formula & space group & system & functional & remark & relative energy (reference: run with ferromagnetic initial moments) [meV per Co atom] \\
\hline
Hf2CoIn & P4/mmm & no spin & r2SCAN & doubtful: it includes the strain energy of another functional's geometry & 265.5 \\
Co$_{3}$GeTe$_{4}$ & I$\bar{4}$2m & spin-unpolarized & LDA & doubtful: it includes the strain energy of another functional's geometry & -212.1 \\
ScCoC & P4$_{2}$/mmc & ↑↓↑↓ spin stacking of (110) planes & r2SCAN+SOC & doubtful: it includes the strain energy of another functional's geometry & -39.62 \\
ε-Co$_{3}$N & - & ↑↓↑↓ spin stacking of (0001) planes & PBEsol+SOC & doubtful: it includes the strain energy of another functional's geometry & 31.10 \\